Task: estimate the GGA-PBEsol result for lanthanum yttrium selenide (LaYSe$_3$) (space group #62).
Answer: hole mass (harmonic mean over directions) 0.388 m_e, shear modulus (Hill average) 23.33 GPa, Young's modulus (Hill average) 61.65 GPa, Poisson's ratio (Hill average) 0.321 and longitudinal speed of sound in a polycrystal 3.960 km/s

Task: estimate the HSE06 result for MnScAsO (space group #129) (+1% biaxial strain in the (001) plane).
Answer: net magnetic moment 1.18 μB/atom

Task: estimate the rVV10 result for SiBr$_2$Cl (space group #12) (at 1 GPa) (remark: without LO-TO splitting).
Answer: highest zone-center phonon frequency 564 cm-1

Task: estimate the PET-OMat-S (machine-learned potential) result for BaSr2Mg (space group Fm-3m).
Answer: formation energy 0.06 eV/atom